- the reaction Rh(cod)(Cp)* → Rh(cyclo[CH2CH2CHCHCH2CHCHCH])(Cp)* + H* on Rh(111) precovered with 5.1 H per nm², 1.57 nm² cell, cod: 1,5-cyclooctadiene: harmonic transition-state theory on RPBE//rev-vdW-DF2 (remark: may be too fast, as any rise to the separated fragments isn't counted; the reactant is unbound in this method, so this means little) log10 k_fwd (s⁻¹) at 200 °C 5.0, log10 k_fwd (s⁻¹) at 300 °C 6.5, log10 k_fwd (s⁻¹) at 400 °C 7.6